Calculated properties

## non-crystalline In–Ga–Zn oxide with [In]:[Ga]:[Zn] = 1:1:2, In atom (neighbours O at 2.05, 2.09, 2.13, 2.17 and 2.21 Å; nearest metal Zn at 3.03 Å; 4.07 Å from the defect) at an O vacancy (charge +1; the missing O was bonded to 3 In and 1 Zn; nearest metals Zn at 1.9 Å, In at 2.1 Å, In at 2.4 Å, In at 2.7 Å and Zn at 3.6 Å)
LAK on r²SCAN geometries results
remark: a learned potential made the glass; it may ionize in a larger cell; this form is never the stable one in HSE06
net s spin on the atom (in its PAW sphere): 0.008 electrons
net p spin on the atom (in its PAW sphere): 0.003 electrons
net d spin on the atom (in its PAW sphere): 0.001 electrons

## GaH2(OH2)⁺ + H + 2e⁻ channel in electron ionization of gaseous GaH3(OH2)
B2GP-PLYP-D3(BJ)//ωB97X-D3(BJ) results
remark: not checked against measurements
thermochemical threshold energy at 0 K: 9.16 eV

## nitrogen substituting for oxygen in amorphous indium gallium zinc oxide (In:Ga:Zn = 2:3:1), original O-site coordination: 1 Ga + 3 In at 1.98, 2.14, 2.20 and 2.28 Å, respectively
HISS results
remark: a learned potential made the glass; not checked against measurements, and a related check on crystals missed; a single hole may be bound too weakly; one site in one model
effective correlation energy U: -1.20 eV

## AlAs(110) surface without adsorbates, reaction Al(CH3)3(g) → Al(CH3)2* + CH3* (dissociative adsorption; Al(CH3)2 goes to the As atom and CH3 to the Al atom) at two bonded surface atoms (bare Al and bare As), 1.36 nm² supercell
ωB97M-V//r²SCAN+rVV10 results
remark: not checked against measurements
adsorption energy before reaction (negative if bound): -1.60 eV
reaction energy (from the separated reactants to the product): -1.71 eV

## amorphous Si3N4 with 4.3 NH2 and 4.3 NH per nm², acetylacetone (enol) adsorbed, 1.16 nm² cell
rev-vdW-DF2//r²SCAN+rVV10 results
remark: not checked against measurements; one patch of a glass that a learned potential made; the slab has a lower form
molecular adsorption energy (negative if bound): -0.67 eV

## wurtzite GaN containing 33.3 at.% indium relative to total cations, film orientation (0001), -1% biaxial strain, Ga32In16N48 simulation cell, one quasi-random structure
r²SCAN+rVV10 results
remark: this method missed its lab check
optical permittivity perpendicular to c: 6.05
optical permittivity along c: 6.33

## Mo(CCHCHCHCHCH)(CO)3 (with cyclic CCHCHCHCHCH) adsorbed on the Mo(110) slab
optB88-vdW//rev-vdW-DF2 results
remark: the same calculation in rev-vdW-DF2 missed its lab check
formation energy (against Mo(s), CH4(g), H2O(g) and H2(g)): 7.38 eV

## zirconium boride (ZrB2) (P6/mmm), solute Ru atoms, chemical potentials bounded by the elemental phases or spontaneous vacancy formation, competing compounds not considered
RPBE on r²SCAN geometries results
remark: the same calculation in r2SCAN missed its lab check; may not be converged with the cell's size; this route is in doubt
equilibrium activation energy of diffusion by Zr vacancies, from its most stable site (Zr-rich): 9.53 eV
equilibrium activation energy of diffusion by Zr vacancies, from its most stable site (B-rich): 6.33 eV

## decomposition of adsorbed CH2CH to adsorbed CH2C and adsorbed H on silicon-terminated TiSi(210) (indexed with b < c < a)
optB88-vdW//rev-vdW-DF2 results
remark: not checked against measurements
reaction energy (each species adsorbed separately): 0.31 eV

## gaseous AlClBr2, name: dibromochloroaluminium
binary-encounter-Bethe (BEB) theory on Hartree-Fock orbitals with an ωB97M-V threshold results
remark: not checked against measurements
total electron-impact ionization cross section at 12 eV: 0.136 Å²
total electron-impact ionization cross section at 15 eV: 1.92 Å²
total electron-impact ionization cross section at 20 eV: 5.47 Å²
total electron-impact ionization cross section at 30 eV: 9.69 Å²
total electron-impact ionization cross section at 50 eV: 12.7 Å²
total electron-impact ionization cross section at 70 eV: 13.0 Å²

## single molybdenum adatom on Ta(110) whose surface layer is a quarter Pt
transition-state theory on r²SCAN+rVV10 results
remark: not checked against measurements; the added element's arrangement is assumed; the prefactor is assumed, and may be tenfold off
rate per path of exchange with a surface atom (25 °C): 6.4e-10 s⁻¹
rate per path of exchange with a surface atom (100 °C): 1.7e-05 s⁻¹
rate per path of exchange with a surface atom (250 °C): 1.9 s⁻¹
rate per path of exchange with a surface atom (400 °C): 1200 s⁻¹

## the gas-phase dissociative electron attachment e⁻ + Al(OiPr) → Al⁻ + OiPr
r²SCAN-D4//ωB97X-D3(BJ) results
remark: not checked against measurements
thermochemical threshold energy at 0 K: 4.29 eV